DFT results

Compound; Symmetry; Case; Functional; Result
orthorhombic ordered Ge0.5Si0.5O2; Fdd2, No. 43; under uniaxial strain of +3% in the [001] direction, other dimensions fixed; PBEsol; calculated smallest valence-to-conduction band gap at the same k-point 4.132 eV
tetragonal Nb6CoRh; P-4m2, No. 115; -; MACE-MPA-0 (machine-learned potential); "polycrystalline shear modulus in the Voigt-Reuss-Hill approximation 75.06 GPa; Hill-averaged Young's modulus 199.7 GPa; stiffness matrix element C11 341.4 GPa; stiffness matrix element C12 125.6 GPa; stiffness matrix element C13 125.3 GPa; stiffness matrix element C33 331.4 GPa"